Task: estimate the r2SCAN+D3(BJ) result for Sn3S2Se4 (space group Cm).
Answer: mean Sn–neighbor distance (6 nearest neighbors) 2.665 angstrom

Q: What does PBE give for the (010) HfNiGeSi surface (space group P2_1/m) (3.7 Å film)?
A: The DOS within ~0.2 eV of E_F is 0.758 states/eV per atom.

Task: estimate the PBE result for a Ta_Mo center in 2H-MoSe2 (under +3.6% of biaxial strain in the (0001) plane, 1 in 8) (remark: doubtful).
Answer: total spin moment per cell 0.120 Bohr magnetons and maximum site-projected spin moment 0.020 Bohr magnetons

Task: estimate the PBE result for a nanosheet of Hf2Te3S3.
Answer: DOS within ~0.4 eV of E_F 0.194 states/eV per atom

Q: What does PBEsol give for the (010) LiMg2Sn surface (space group Cm) (10.0 Å film) (remark: doubtful: it includes the strain energy of another functional's geometry)?
A: The E_surf is 0.71 J/m^2.

Task: estimate the PBEsol result for the (110) ZnSe surface (12.0 Å film).
Answer: E_surf 0.42 J/m^2
Measurements on it find a surface energy of 0.6 J/m² ((110) face, fracture energy, fracture experiments).

Task: estimate the vdW-DF-cx result for the (10-10) AlN surface (16.2 Å film).
Answer: IP 5.68 eV
When AlN (P63mc) is measured, the ionisation energy is 9.5 eV (air-exposed epitaxial film, unchanged after sputter and anneal, synchrotron ARUPS).

Task: estimate the rSCAN result for the (110) Fe2PtCo surface (space group Pmmm) (8.5 Å film).
Answer: net magnetization 2.07 μ_B/atom

Task: estimate the PBE result for the (11-20) Ga2NP surface (space group P3m1) (3.6 Å film).
Answer: average distance from each atom to its closest neighbor 1.961 angstrom, slab thickness between the outermost nuclei 2.748 angstrom and shortest interatomic distance 1.844 angstrom

Q: What does r2SCAN give for a Zn_Cu center (6-fold site) in cubic LuCu5 (1 in 20)?
A: The substitution energy is -0.22 eV.

Task: estimate the HSE06@PBE result for the (110) chalcopyrite CdGeP2 surface (4.0 Å film).
Answer: IP 6.05 eV

Q: What does PBEsol give for calcite CaCO3 (space group R-3c)?
A: The hole effective mass m_h* harmonically averaged over directions is 2.457 m0.

Task: estimate the MACE-MPA-0 (machine-learned potential) result for W2Si3Ge (space group Amm2).
Answer: volume 13.9 A^3/atom

Q: What does SevenNet-0 (machine-learned potential) give for Cd3F2BrCl3 (space group Fmm2) (remark: doubtful: the cell and its end members may not have kept one structure)?
A: The ΔE_mix vs. I4/mmm Cd3F2Br4 and I4/mmm Cd3F2Cl4 is 0.006 meV atom⁻¹.

Q: What does PBE give for a nanosheet of As4Se3S3?
A: The E_f is -0.12 eV atom⁻¹.

Task: estimate the LDA result for the (11-20) GaAlSbAs surface (space group R3m) (8.3 Å film).
Answer: E_vac − E_CBM 4.10 eV

Q: What does revTPSS give for an I_S center (next to 6 Mg) in Cd4Mg2S3Se3 (space group P-3m1) (1 in 9)?
A: The DOS within ~0.4 eV of E_F is 0.056 states/eV per atom.

Q: What does SevenNet-0 (machine-learned potential) give for a Zn_In center in InCu3O2 (space group R-3m) (1 in 4)?
A: The substitution energy is 0.14 eV.

Task: estimate the rev-vdW-DF2 result for a nanosheet of NbWS3Se (space group C2/m) (1 layer).
Answer: calculated electronic band gap 0.00 eV

Task: estimate the PBEsol result for InAlGa2O6 (space group Cm).
Answer: mean Ga–neighbor distance (4 nearest neighbors) 1.856 angstrom and mean Al–neighbor distance (4 nearest neighbors) 1.926 angstrom

Q: What does PET-OMat-S (machine-learned potential) give for the (11-20) Cd2AsCl surface (space group R3m) (8.8 Å film)?
A: The E_surf is 0.09 J/m^2.

Q: What does PBEsol give for Al substituting for Sn in delta-AuSn (space group P63/mmc) (25% Al)?
A: The DOS within ~0.4 eV of E_F is 0.319 states/eV per atom.

Q: What does r2SCAN give for a P_Ge center (site 3 of 7) in Ge7Si (space group R3m) (1 in 28)?
A: The unit-cell parameter a is 3.997 angstrom, the unit cell dimension c is 39.04 angstrom, the mean distance between the dopant and its 4 nearest neighbours is 2.429 angstrom and the per-atom volume change ΔV/V_0 is 0.364 %.

Q: What does PBE+D2 give for a nanosheet of NbSSe (space group R3m) (1 layer) (remark: doubtful: it includes the strain energy of another functional's geometry)?
A: The E_f is -0.89 eV atom⁻¹.